[r2SCAN ΔSCF on r2SCAN+rVV10 geometries] pristine Cu(111), surface Cu atom (bonded to H and 9 Cu, and to N of the adsorbate; 0.2 Å above the adsorbate-free surface's top heavy atom) beside the adsorbed product of the step NH2* → NH* + H* (earlier: NH2 is adsorbed alone), coverage 1.14 per nm² (remark: the product may have lower forms): binding energy of the Cu 2p3/2 photoemission line (zero at the Fermi level, calibrated using one measured line) = 932.63 eV, Cu 2p3/2 binding energy shift relative to the substrate peak = -0.17 eV, Cu 2p3/2 initial-state shift vs. the substrate line = 0.10 eV, core-hole screening contribution to the Cu 2p3/2 BE shift relative to the substrate signal = -0.27 eV